DFT results

Be (P63/mmc), in tension along [10-10], other stresses relaxed; DFT (r2SCAN); minimum phonon frequency over q-points commensurate with a small supercell at a tensile strain of 17.5% (excluding acoustic modes at Γ, imaginary given as negative) 2.97 THz
InSb (F-43m), in shear on (111) along [-1-12], other stresses relaxed; DFT (r2SCAN); lowest phonon frequency at 28% shear strain (small-supercell wavevectors, translational modes excluded, negative if imaginary) 0.64 THz
hexagonal CdSe (P6$_3$mc), wurtzite structure, in shear on (0001) along [1-100], other stresses relaxed; DFT (r2SCAN); lowest phonon frequency at 24.5% shear strain (small-supercell wavevectors, translational modes excluded, negative if imaginary) 0.43 THz
SiC (P63mc), wurtzite structure, in tension along [2-1-10], other stresses relaxed; DFT (r2SCAN); minimum phonon frequency over q-points commensurate with a small supercell at a tensile strain of 22.5% (excluding acoustic modes at Γ, imaginary given as negative) 5.46 THz
tetragonal TaAl$_3$ (I4/mmm), D022 structure, under a constant hydrostatic pressure of 4 GPa, in shear on (001) along [010], other stresses relaxed, stress and strain counted from the hydrostatic state; DFT (r2SCAN); lowest phonon frequency at 14% shear strain (small-supercell wavevectors, translational modes excluded, negative if imaginary) 2.83 THz; lowest phonon frequency at 21% shear strain (small-supercell wavevectors, translational modes excluded, negative if imaginary) 0.92 THz
hexagonal WC (P-6m2), WC-type structure, under a constant hydrostatic pressure of 4 GPa, in tension along [0001], other stresses relaxed, stress and strain counted from the hydrostatic state; DFT (r2SCAN) (remark: past the first instability in r2SCAN); minimum phonon frequency over q-points commensurate with a small supercell at a tensile strain of 15% (excluding acoustic modes at Γ, imaginary given as negative) -8.01 THz; minimum phonon frequency over q-points commensurate with a small supercell at a tensile strain of 22.5% (excluding acoustic modes at Γ, imaginary given as negative) -11.55 THz
cubic CoSi$_2$ (Fm-3m), fluorite-type structure, in tension along [211], other stresses relaxed; DFT (r2SCAN) (remark: past the first instability in r2SCAN); minimum phonon frequency over q-points commensurate with a small supercell at a tensile strain of 10% (excluding acoustic modes at Γ, imaginary given as negative) -2.02 THz; minimum phonon frequency over q-points commensurate with a small supercell at a tensile strain of 11.2% (excluding acoustic modes at Γ, imaginary given as negative) -2.55 THz; minimum phonon frequency over q-points commensurate with a small supercell at a tensile strain of 13.8% (excluding acoustic modes at Γ, imaginary given as negative) -2.91 THz; minimum phonon frequency over q-points commensurate with a small supercell at a tensile strain of 22.5% (excluding acoustic modes at Γ, imaginary given as negative) -4.14 THz
cubic ScN (Fm-3m), in tension along [100], other stresses relaxed; DFT (r2SCAN); minimum phonon frequency over q-points commensurate with a small supercell at a tensile strain of 2.5% (excluding acoustic modes at Γ, imaginary given as negative) 4.82 THz
Ru (Fm-3m), under a constant hydrostatic tension of 2 GPa, in tension along [111], other stresses relaxed, stress and strain counted from the hydrostatic state; DFT (r2SCAN) (remark: past the first instability in r2SCAN); minimum phonon frequency over q-points commensurate with a small supercell at a tensile strain of 5% (excluding acoustic modes at Γ, imaginary given as negative) -1.86 THz; minimum phonon frequency over q-points commensurate with a small supercell at a tensile strain of 10% (excluding acoustic modes at Γ, imaginary given as negative) -4.43 THz; minimum phonon frequency over q-points commensurate with a small supercell at a tensile strain of 15% (excluding acoustic modes at Γ, imaginary given as negative) -5.35 THz
orthorhombic PdSi (Pnma), MnP-type structure, axes b < a < c, in tension along [100], other stresses relaxed; DFT (r2SCAN) (remark: past the first instability in r2SCAN); minimum phonon frequency over q-points commensurate with a small supercell at a tensile strain of 15% (excluding acoustic modes at Γ, imaginary given as negative) -0.72 THz; minimum phonon frequency over q-points commensurate with a small supercell at a tensile strain of 17.5% (excluding acoustic modes at Γ, imaginary given as negative) -1.83 THz
hexagonal TaSi$_2$ (P6$_2$22), C40 structure, in shear on (0001) along [01-10], other stresses relaxed; DFT (r2SCAN); lowest zone-center optical phonon frequency at 17.5% shear strain (negative if imaginary) 2.40 THz
WS2 (P63/mmc), 2H polytype, in shear on (10-10) along [-12-10], other stresses relaxed; r2SCAN+rVV10 (remark: past the first instability in r2SCAN+rVV10); lowest phonon frequency at 14% shear strain (small-supercell wavevectors, translational modes excluded, negative if imaginary) 0.62 THz; lowest phonon frequency at 17.5% shear strain (small-supercell wavevectors, translational modes excluded, negative if imaginary) 0.56 THz; lowest phonon frequency at 21% shear strain (small-supercell wavevectors, translational modes excluded, negative if imaginary) 0.42 THz
BN (P63/mmc), layered hexagonal structure, in shear on (10-10) along [-12-10], other stresses relaxed; r2SCAN+rVV10; lowest phonon frequency at 1.4% shear strain (small-supercell wavevectors, translational modes excluded, negative if imaginary) 1.55 THz
tetragonal ZrAl$_3$ (I4/mmm), D023 structure, in shear on (001) along [010], other stresses relaxed; DFT (r2SCAN); lowest phonon frequency at 23.4% shear strain (small-supercell wavevectors, translational modes excluded, negative if imaginary) 1.86 THz
cubic NaCl (Fm-3m), in tension along [100], other stresses relaxed; DFT (r2SCAN) (remark: past the first instability in r2SCAN); minimum phonon frequency over q-points commensurate with a small supercell at a tensile strain of 10.6% (excluding acoustic modes at Γ, imaginary given as negative) -0.74 THz; minimum phonon frequency over q-points commensurate with a small supercell at a tensile strain of 11.2% (excluding acoustic modes at Γ, imaginary given as negative) -1.04 THz; minimum phonon frequency over q-points commensurate with a small supercell at a tensile strain of 11.9% (excluding acoustic modes at Γ, imaginary given as negative) -1.30 THz
hexagonal GaS (P6$_3$/mmc), β-GaS-type structure, in tension along [0001], other stresses relaxed; r2SCAN+rVV10 (remark: the structure may change to another form before the highest stress); minimum phonon frequency over q-points commensurate with a small supercell at a tensile strain of 6.2% (excluding acoustic modes at Γ, imaginary given as negative) 0.38 THz